First-principles data

Al4C4Nb7Ti (P3m1), Ge replacing C (site 2 of 4), Ge doping level: 25% | LDA | density of states within about 0.4 eV of the Fermi level: 0.467 states/eV per atom
AsSc2 (001) surface (P4/nmm), 14.8-Å-thick slab | r2SCAN+SOC (remark: doubtful: it includes the strain energy of another functional's geometry) | surface energy: 1.1 J/m2